First-principles data

Within r2SCAN-D4, the SiF₆-pillared Ni(pyrazine)2 framework is found to have a −ΔE_ads(CO₂) of 55.7 kJ mol⁻¹, a −ΔE_ads(C₂H₂) of 54.6 kJ mol⁻¹ and an Eb(Xe) of 29.2 kJ mol⁻¹.